DFT results

## underdense amorphous InGaZnO4 of density 5.24 g/cm³, O atom (bonded to 2 In and 2 Zn; 3.63 Å from the defect) at interstitial H (charge -1; as a hydroxyl; nearest metals Ga at 2.5 Å, In at 2.6 Å, In at 2.8 Å, In at 2.8 Å and In at 3.1 Å)
LAK on r²SCAN geometries results
remark: such values missed their lab check; a learned potential made the glass; metals trap two of the electrons, and in HSE06 such forms are almost never as stable as charge +1
electric quadrupole coupling constant C_Q of the O-17 nucleus: -2.05 MHz